Computed values

compound	space group	system	functional	remark	result
SiH<sub>2</sub>Cl<sub>2</sub> on the Si-terminated (110) surface of Mo<sub>3</sub>Si precovered with 14.8 F/nm²	-	1.35 nm² cell	RPBE//rev-vdW-DF2	the same calculation in rev-vdW-DF2 missed its lab check on clean surfaces; the surface itself rearranges; the layer rearranges into a lower form than its reference; it may split as it lands; an adsorbed state may be short-lived; may include a further rebuilding of the surface; it binds differently on the clean surface	change in adsorption energy relative to the clean surface (positive = weaker binding) 0.88 eV
SiO<sub>2</sub>/4H-SiC(11-20)	-	Si atom (bonded to 3 C at 1.87 to 1.88 Å and 1 Si at 2.17 Å; bonded to the added Si; 1.9 Å into the 4H-SiC from the interface) at Si on C's site (charge 0; 3.7 Å into the 4H-SiC from the interface) in a stack	PBEsol ΔSCF on HSE06 geometries	atoms' shifts narrowly missed their lab check; one small model of the interface; the frozen core made Si's shifts 12% too large in test molecules	E<sub>B</sub>(Si 2p, with defect) − E<sub>B</sub>(Si 2p, same atom without defect) -0.64 eV; Si 2p chemical shift due to initial-state effects, relative to the same atom in the defect-free system -0.47 eV; screening part of the defect-induced Si 2p core-level shift (same atom, with vs. without the defect) -0.17 eV
hydroxylated (010) surface of β-Ga<sub>2</sub>O<sub>3</sub> with terminal and bridging OH densities of 5.8 and 5.8 nm⁻², respectively	-	reaction OH* + AcOH → OAc* + H2O (surface group's replacement), 1.37 nm² cell	rev-vdW-DF2//r2SCAN+rVV10	not checked against measurements	E<sub>a</sub> (relative to the adsorbed state) 0.00 eV; saddle-point energy relative to the separated reactants -1.13 eV; E<sub>b</sub>,rev referenced to the adsorbed products 0.00 eV; overall activation energy, largest rise from any state to a later one, with desorption included 0.60 eV
abstraction reaction GeH<sub>4</sub> + Br → GeH<sub>3</sub> + HBr in the gas phase	-	-	ωB97M-V//ωB97X-D3(BJ)	-	enthalpy of reaction at 298 K -3.5 kJ mol⁻¹; ΔG<sub>r</sub> at 1 bar and 100 °C -17.0 kJ mol⁻¹; ΔG<sub>r</sub> at 1 bar and 200 °C -20.7 kJ mol⁻¹; ΔG<sub>r</sub> at 1 bar and 300 °C -24.4 kJ mol⁻¹; ΔG<sub>r</sub> at 1 bar and 400 °C -28.1 kJ mol⁻¹
Hf1 O4 Si1	I4<sub>1</sub>/amd	pair made of a B dopant on a Si site and antisite Si on the Hf sublattice, charge -2, spin 1/2, about Cs symmetry, nucleus: O with 1 Si at 1.61 Å and 1 Hf at 2.10 Å, 2.37 Å from the atom with the most spin, mean of 2 alike	DD-PBE0 on HSE06 geometries	-	¹⁷O hyperfine coupling (A<sub>xx</sub> + A<sub>yy</sub> + A<sub>zz</sub>)/3 -83.3 MHz; ¹⁷O dipolar hyperfine coupling T (A∥ = a<sub>iso</sub> + 2T) -6.08 MHz; e²qQ/h for ¹⁷O -3.38 MHz; site spin magnetisation (Voronoi-cell integration) 0.055 electrons
the reaction CH2CHC* → CHCHC* + H* on Si-terminated Mo5Si3(110)	-	-	harmonic transition-state theory on r2SCAN+rVV10//rev-vdW-DF2	the same calculation in rev-vdW-DF2 missed its lab check on barriers	log10 k<sub>fwd</sub> (s⁻¹) at 200 °C -0.5; log10 k<sub>fwd</sub> (s⁻¹) at 300 °C 1.9; log10 k<sub>fwd</sub> (s⁻¹) at 400 °C 3.6; log10 of the reverse rate coefficient in s⁻¹ per surface site at 300 °C, for unit coverages of the reacting species 2.3
a-In–Ga–Zn–O with cation ratio In:Ga:Zn = 2:1:3	-	Zn atom (bonded to 5 O; 3.72 Å from the defect) at interstitial H (charge -1; as H on metal; nearest metals Zn at 1.9 Å, In at 1.9 Å, Zn at 2.1 Å, Zn at 2.2 Å and In at 3.4 Å)	HSE06 on r2SCAN geometries	such values missed their lab check; a learned potential made the glass; usually not the lowest form at this charge; includes a lasting rearrangement of the glass	⁶⁷Zn quadrupole coupling constant (C_Q) 17.5 MHz
clean rutile TiO<sub>2</sub> (110) surface	-	ordered monolayer of the carboxylic acid C13H26O2 (R-COOH → RCOO* + H*, R = dodecyl, H* on a surface anion), 5.23 molecules per nm², 2 per cell	r2SCAN+rVV10 on rev-vdW-DF2 geometries	this kind of calculation missed its lab check; sensitive to the slab's thickness; such changes were mostly too negative; not every molecule is bonded to the surface; protons moved, so the layer isn't quite the equation's product	change in work function after coating, taken as the vacuum-level step with band bending neglected -2.01 eV
a-In–Ga–Zn–O with cation ratio In:Ga:Zn = 5:1:6	-	O atom (bonded to 1 In, 1 Ga and 1 Zn; 1.85 Å from the defect) at interstitial H (charge +1; as a hydroxyl; nearest metals Ga at 2.6 Å, In at 2.7 Å, In at 2.8 Å, In at 2.9 Å and Zn at 3.3 Å)	LAK on r2SCAN geometries	such values missed their lab check; a learned potential made the glass	¹⁷O quadrupole coupling constant (C_Q) 3.11 MHz
V on Ru's site in amorphous Ru50Ti50	-	mean over sites	PBEsol on r2SCAN geometries	not checked against measurements; a learned potential made the glass; sites were chosen for an easy hop of the host's atom	solute–vacancy binding energy for an adjacent Ru vacancy (positive = attraction) -0.34 eV; vacancy exchange barrier with a neighboring Ru vacancy 0.43 eV
Al2 Pt1	Fm-3m	Ir diffusion by exchange with a vacancy, on Al's site, paired with a vacancy of Al	RPBE on r2SCAN geometries	not checked against measurements	binding energy of the solute–vacancy pair (positive values mean binding) 1.00 eV
amorphous In-Zn-O with In:Zn = 1:1	-	Zn atom (bonded to 4 O; 3.62 Å from the defect) at interstitial H (charge -1; as a hydroxyl; nearest metals In at 2.5 Å, In at 2.7 Å, In at 2.8 Å, In at 2.8 Å and In at 3.1 Å)	HSE06 on r2SCAN geometries	such values missed their lab check; a learned potential made the glass; it may ionize in a larger cell; metals trap two of the electrons, and in HSE06 such forms are almost never as stable as charge +1	⁶⁷Zn quadrupole coupling constant (C_Q) 22.5 MHz